Computed values

* La6SnSb2Te3 [#12]: r2SCAN+rVV10 states at Fermi level with spin-orbit coupling 0.38 per eV per atom
* Pd5Pt3 [I-4m2]: r2SCAN states at Fermi level with spin-orbit coupling 1.70 per eV per atom